Simulation summary

We ran r²SCAN on the (0001) surface of Cu4Hf3O8 in R-3m (remark: may be polar) and found that its surface energy per unit area is 1.71 J/m2.

We ran r²SCAN on the (010) surface of ZnMo2O7 in P21 and found that its surface energy per unit area is 0.19 J/m2.

When the NbTaK2O6(210) surface in P4/mmm is calculated with r²SCAN, the surface energy per unit area is 1.17 J/m2.

When the η-carbide-type Cu2Ti4O(111) surface is calculated with r²SCAN, the surface energy per unit area is 2.09 J/m2.

When the PbLiB5O10(100) surface in P21/c is calculated with r²SCAN, the surface energy per unit area is 0.80 J/m2.

When the NbBiO4(100) surface in P2/c is calculated with r²SCAN, the surface energy per unit area is 0.57 J/m2.

We ran r²SCAN on the Fe9Mn3Si4(142) surface in Amm2 and found that its surface energy per unit area is 1.71 J/m2.

We ran r2SCAN+rVV10 on the (20-21) surface of sudburyite (PdSb) in P63/mmc and found that its surface energy per unit area is 1.00 J/m2.

When the Pd2CaB(10-10) surface in P6222 is calculated with r²SCAN, the surface energy per unit area is 1.36 J/m2.

We ran r²SCAN on the (111) surface of In2SnTe in I-42d and found that its surface energy per unit area is 0.46 J/m2.

When the (0001) surface of KLa3In2Te3 in P3m1 is calculated with r2SCAN+rVV10, the surface energy per unit area is 0.48 J/m2.

We ran r²SCAN on the Zn24S23(010) surface in Cm and found that its surface energy per unit area is 0.52 J/m2.

We ran r2SCAN+U on the (10-12) surface of MoO3 in P31c and found that its surface energy per unit area is 0.52 J/m2.

We ran r2SCAN+rVV10 on the (100) surface of SiTe2 in I-42d and found that its surface energy per unit area is 0.57 J/m2.

When the Au5Cu7(110) surface in C2/m is calculated with r²SCAN, the surface energy per unit area is 1.31 J/m2.

We ran r²SCAN on the (21-30) surface of InAlS3 in P61 and found that its surface energy per unit area is 0.51 J/m2.

When the (110) surface of BaSnS2 in P21/c is calculated with r²SCAN, the surface energy per unit area is 0.33 J/m2.

We ran r²SCAN on the Ir15TbLa16O48(001) surface in P1 (remark: perhaps lowered by a distortion) and found that its surface energy per unit area is 1.40 J/m2.

We ran r²SCAN on the (110) surface of MgZn3O4 in Pmn21 and found that its surface energy per unit area is 1.19 J/m2.

We ran r²SCAN on the (101) surface of Ba2HfTaO6 in P4/mmm and found that its surface energy per unit area is 1.40 J/m2.

We ran r²SCAN on the AlCu3Ho3Si2(11-20) surface in P-62m and found that its surface energy per unit area is 1.57 J/m2.

When the Hf5BSb3(11-20) surface in P63/mcm is calculated with r²SCAN, the surface energy per unit area is 1.22 J/m2.

We ran r²SCAN on the Ga2Mg21Ca11Na2O36(0001) surface in P3m1 (remark: may be polar) and found that its surface energy per unit area is 2.51 J/m2.

When the epsilon-NbN(10-10) surface is calculated with r²SCAN, the surface energy per unit area is 1.40 J/m2.

When the TaIrSrBaO6(111) surface in F-43m is calculated with r²SCAN, the surface energy per unit area is 1.56 J/m2.

When the SnIr2Te(111) surface in Pmmn is calculated with r²SCAN, the surface energy per unit area is 0.76 J/m2.

When the Ag5Cu2Pt(001) surface in P4/mmm is calculated with r²SCAN, the surface energy per unit area is 1.12 J/m2.

When the WTiSc2N5H(2-10) surface in P1 is calculated with r²SCAN, the surface energy per unit area is 1.12 J/m2.

We ran r²SCAN on the fluorite-type SrF2(111) surface and found that its surface energy per unit area is 0.44 J/m2. In the lab, it shows a surface energy of 0.356 J/m² (single crystal, (111) face, cleavage).

We ran r²SCAN on the Pt5Pd3Ni2(105) surface in P4/mmm and found that its surface energy per unit area is 1.68 J/m2.

When the Re2WTi(211) surface in Fm-3m is calculated with GGA-PBEsol, the surface energy per unit area is 3.73 J/m2.

We ran r²SCAN on the ThMgO3(001) surface in Pnma and found that its surface energy per unit area is 1.42 J/m2.